Calculated properties

With r²SCAN, we obtain for CuMg2O3 in C2/m (at 300 K) a median heat-carrier speed in the least thermally conductive direction of 2.9 km/s and a κ-weighted median phonon lifetime for transport along the least conductive direction of 11 ps.
With r2SCAN and r2SCAN+rVV10, we obtain for C4H9NaO7 in P-1 an electronic contribution to the dielectric constant of 2.33, an ionic dielectric constant ε_ion of 1.82, a n of 1.52, a double refraction of 0.226, a below-gap reflectance of 0.043 and an electronic contribution to the polarizability of 13.9 Å³ per formula unit.